HISS gives Bi_Mo in molybdic anhydride-II (P21/m, no. 11) (site fraction 1/8) a calculated widest gap near the Fermi level of 3.359 eV, a calculated gap between filled and empty levels of 3.359 eV, a net spin moment of the cell of 1 μB and a largest spin moment on one atom of 0.918 μB. When undoped MoO3 (Pnma) is measured, the band gap is 2.9 eV (direct).
MS0 predicts that Co2ZrAs2 (P4/nmm, no. 129) has a density of states within about 0.2 eV of the Fermi level of 0.334 states/eV per atom, a spin polarisation near the Fermi level of 19.17 % and a largest spin moment on one atom of 0.829 μB.
r²SCAN gives a neutral Ga vacancy (site 2 of 3) in Ga3Al4As6Sb (Imm2) (28-atom cell, from the pure elements) a formation energy of 3.80 eV.
PBEsol predicts that ZnCoTi2 (P4/mmm, no. 123) has a formation energy of -0.29 eV per atom.